| Crystal | Symmetry | observed | Theory | Remark | E_f [eV/atom] |
|---|---|---|---|---|---|
| alpha-quartz GeO2 | P3221 | formation enthalpy = -558.35 kJ/mol (hexagonal, 298 K) | r²SCAN | doubtful: it includes the strain energy of another functional's geometry | -1.74 |